compound	space group	case	theory	result	observed
Sc$_{15}$W$_{16}$SbN$_{48}$	R3	-	r2SCANh	mean atomic volume 11.6 Å³/atom	-
Ta$_{18}$AlGe$_{11}$	C2	-	r2SCAN	mean atomic volume 16.5 Å³/atom	-
ε-Cu$_{3}$Sn	Pmmn	-	PBEsol	volumetric mass density 9.30 g/cm³; decomposition energy ΔE$_{d}$ (compound minus competing phases) 14 meV/atom; N(E$_{F}$) 0.25 per eV per atom	density = 8.9 g/cm³ (orthorhombic Cu3Ti type)
La$_{4}$Sb$_{3}$S	R$\bar{3}$m	(01$\bar{1}$5) facet	r2SCAN	surface energy 0.68 J/m2	-
Ti$_{3}$SnN$_{2}$	P6$_{3}$/mmc	-	r2SCAN	volumetric mass density 6.37 g/cm³; decomposition energy ΔE$_{d}$ (compound minus competing phases) 33 meV/atom; cohesive energy 5.88 eV/atom; N(E$_{F}$) 0.60 per eV per atom	-
NaYbSe$_{2}$	R$\bar{3}$m	(0001) facet	r2SCAN+rVV10	surface energy 0.61 J/m2	-
Pb5Bi2Se8	P-3m1	-	G0W0 with spin-orbit coupling	calculated band gap E$_{g}$ 0.46 eV	-
LiCrGeO4	P4322	-	r2SCAN+U+rVV10	maximum local magnetic moment 2.42 μ_B; spontaneous magnetization 0.00 T; E(lowest non-FM order) − E(FM) -19 meV per magnetic atom	-
Nd5Ni2Sb	I4/mcm	(112) surface, no spin	r2SCAN	surface energy 0.90 J/m2	-
Ag$_{3}$AsSe$_{3}$	R3c	-	DD-RSH-CAM with spin-orbit coupling	calculated band gap E$_{g}$ 1.45 eV	-
RbScS$_{2}$	R$\bar{3}$m	-	r2SCAN+rVV10	shear elastic modulus 34 GPa; Young modulus 85 GPa	-
Zn2Sn3O8	C2/m	-	r2SCAN	volumetric mass density 6.36 g/cm³; decomposition energy ΔE$_{d}$ (compound minus competing phases) 84 meV/atom; cohesive energy 4.44 eV/atom	-
rhenium sulfide selenide	P$\bar{1}$	-	r2SCAN+rVV10	mean atomic volume 19.7 Å³/atom	-
Zr3N	R-3c	(10-10) surface	r2SCAN	surface energy 2.04 J/m2	-
SrLaAlO4	I4mm	-	HSE06	calculated direct band gap 4.77 eV; calculated band gap including spin-orbit coupling 4.53 eV	-
YAlSe$_{3}$	Cmc2$_{1}$	-	G₀W₀@r2SCAN (with r2SCAN's spin-orbit coupling added)	calculated G0W0+SOC direct band gap 3.31 eV; calculated offset of the smallest direct gap above the band gap in G0W0 with SOC 0.07 eV	-